LAK on r2SCAN geometries predicts that an O atom (bonded to 1 In, 1 Ga and 1 Zn at 1.80 to 2.17 Å) in low-density amorphous structure of InGaZnO₄ at 5.53 grams per cubic centimetre (defect-free, quenched sample 4) (remark: such values missed their lab check; a learned potential made the glass) has a ¹⁷O C_Q of 4.45 MHz.